[r²SCAN] Ti3V2Mo3 [Immm, #71]: imaginary part of the interband dielectric function at 3 eV = 18, imaginary part of the interband dielectric function at 5 eV = 13
[r²SCAN] CsCeO(AsO4) [C2/c, #15]: density-of-states mass of conduction electrons = 47 m_0, CB effective density of states at room temperature = 8e+21 cm⁻³, spacing of the two lowest CBs = 0.00 eV, m_h* = 2.0 m_0, hole density-of-states effective mass = 7.0 m_0, effective density of states in the valence band at room temperature = 4.7e+20 cm⁻³
[r²SCAN] HfNi4B4 [P42/nmc, #137]: ρλ figure of merit along the worst transport axis = 13.4 ×10⁻¹⁶ Ω m²
[r²SCAN] Hf4PdCu [Cmmm, #65]: elastic constant C44 = 70.7 GPa, elastic constant C55 = 81.7 GPa, elastic constant C66 = 68.4 GPa
[r²SCAN] TiNbAlC [P-6m2, #187]: V_zz(Ti) = 1.85 ×10²¹ V/m², Ti quadrupolar asymmetry parameter η_Q = 0.00, absolute value of eQV_zz/h at the titanium nucleus = 11.1 MHz, highest NQR transition frequency for Ti = 2.37 MHz, V_zz(Nb) = 4.68 ×10²¹ V/m², Nb quadrupolar asymmetry parameter η_Q = 0.00
[r²SCAN] TlScSnF6 [P3, #143]: splitting of the top two valence bands = 0.36 eV
[r²SCAN] Y4Ni2Zn5 [P2/m, #10]: V_zz(Ni) = 6.69 ×10²¹ V/m², Ni quadrupolar asymmetry parameter η_Q = 0.20, absolute value of eQV_zz/h at the nickel nucleus = 26.2 MHz, highest NQR transition frequency for Ni = 13.2 MHz
[r2SCAN+rVV10 shifted to the HSE06 gap] Tl3Cu3Ta2S8 [C2, #5]: principal index of refraction at λ = 589 nm with vibration direction 21° from c = 2.71, refractive index at 589 nm for light polarized at 28° to a = 2.73, n_b(589 nm) = 2.85
[HSE06] BaMoF6 [P-1, #2]: calculated min. direct gap = 2.29 eV
[r²SCAN] Cs2Tl3Sb [C2/c, #15], 121Sb Mössbauer spectrum: Sb Mössbauer shift δ (w.r.t. InSb) = -0.82 mm/s, quadrupole coupling eQV_zz at the Sb site = 7.06 mm/s, V_zz(Sb) = -16.1 ×10²¹ V/m², Sb quadrupolar asymmetry parameter η_Q = 0.82
[HSE06] RbPuGe2Cl8 [P-1, #2]: calculated energy band gap = 3.31 eV
[r2SCAN+rVV10] Hg3NbF6 [P-31m]: mass density = 8.20 g/cc
[r2SCAN+rVV10] Rb2LaCeTe4 [P2/m, #10]: energy above the convex hull = 0.0 meV per atom, E_coh = 4.24 eV/atom, mass density = 4.97 g/cc, DFT+SOC formation energy = -1.698 eV/atom
[r²SCAN] Ta14VW [Cmmm]: N(E_F) including spin-orbit coupling = 1.07 per eV per atom, E_coh (SOC) = 7.35 eV/atom
[r2SCAN+rVV10] RbK2BiI6 [R3, #146]: 4p orbital population per Rb atom (occupied states) = 6.0, Rb 4p-band center vs. VBM (occupied states) = -9.67 eV, 3p orbital population per K atom (occupied states) = 6.0, K 3p-band center vs. VBM (occupied states) = -12.46 eV, 6s orbital population per Bi atom (occupied states) = 2.0, Bi 6s-band center vs. VBM (occupied states) = -9.76 eV
[r²SCAN] Sc3CoAl3Ge2 [P-62m, #189]: density of electronic states at ε_F = 0.29 per eV per atom